First-principles data

With ωB97M-V//r2SCAN+rVV10, we obtain for the reaction [C5H7O2]* + Hf(NEtMe)4 → NEtMe* + [C5H7O2]Hf(NEtMe)3 (Hf(NEtMe)4 = tetrakis(ethylmethylamido)hafnium) at a full inhibitor layer of acetylacetone (enol) (bound by Hacac + NH2* → C5H7O2* + NH3; 3.4 per nm²) on a-Si3N4 slab terminated by NH2 (4.3 nm⁻²) and NH (4.3 nm⁻²) (1.16 nm² cell) (remark: not checked against measurements; from a constrained structure, not a true saddle; its edge-sharing tetrahedra may be unusually reactive; one patch of a glass that a learned potential made; other bonds change too; the slab has a lower form) an ETS − E(separated reactants) of 5.10 eV and an activation barrier from the adsorbed state of 6.06 eV.